Computed values

compound; system; method; remark; result
Ir(hexafluoroacetylacetonate)(CO) fragment on Ir(100); hfac: hexafluoroacetylacetonate; rev-vdW-DF2; a bond is so stretched that an adsorbate may be little more than its pieces; "q_Bader(ads) -0.94 e; adsorption-induced work function change at a coverage of one adsorbate per 1.86 nm² 0.14 eV; highest unscaled harmonic adsorbate frequency ω_max 3085 cm⁻¹"
Co(Me-amd)2 adsorbed on Co/Si-terminated CoSi(100) precovered with 20.5 Co per nm²; 1.56 nm² cell, Me-amd: N,N'-dimethylacetamidinate; rev-vdW-DF2; -; "q_Bader(ads) -0.49 e; ΔWF on adsorption -1.53 eV; highest unscaled harmonic adsorbate frequency ω_max 3080 cm⁻¹"